## ordered Ga₀.₇₅Al₀.₂₅P₀.₇₅As₀.₂₅(010) surface in No. 8, slab thickness = 9.8 Å
LDA results
E_vac − E_CBM: 4.61 eV

## CsCl-type SrCd, barium on the strontium site, substitution level 1/16
r2SCAN results
lattice constant a: 4.052 Å
⟨d_NN⟩ (dopant site, 8-fold coordination): 3.565 Å
relative variation of the volume per atom: 0.886 %